Computed values

Task: estimate the DD-r2SCAN result for a Ge atom occupying a N lattice site (Ge_N) in w-AlN (in its lowest form at each charge) (remark: not checked against measurements).
Answer: trap level Et − Ev (+1/0) 2.85 eV, linear pressure coefficient of ε(+1/0) − E_VBM 9 meV/GPa and pressure coefficient of the energy separation from the (+1/0) level up to the CBM 35 meV/GPa

Task: estimate the HSE06 + a hydrogenic model with r2SCAN's band mass result for B in an interstitial position (B_i) in alpha-Ga2O3 in R-3c, rhombohedral (remark: a lower state may be missing; the host's gap may be too narrow; this method missed its lab check).
Answer: trap level Et − Ev (+1/0) 4.62 eV and trap depth Ec − Et (+1/0) 0.02 eV

Q: What does HISS give for the Sn–vacancy complex (Sn_In–v_O) in InGaZnO4 in P2/m, monoclinic (with its cations ordered, on the In site with 6 O neighbours at a mean 2.19 Å and the O site with 1 Ga + 3 In neighbours at a mean 2.15 Å, net spin 0 μB at charge +3 and 1 μB at charge +2, in a metastable form at charge +2) (remark: one charge is never the lowest (negative U); the pair isn't bound at some charges; this method missed its lab check)?
A: The trap level Et − Ev (+3/+2) is 3.17 eV and the trap depth Ec − Et (+3/+2) is 0.87 eV.

Task: estimate the HSE06 hybrid DFT result for Bi on W's site in 2H-WSe2 in P63/mmc (remark: spin-orbit coupling matters here, and is left out; a charge may not be stable; a lower state may be missing; this method missed its lab check).
Answer: trap level Et − Ev (-1/-2) 1.25 eV and trap depth Ec − Et (-1/-2) 0.27 eV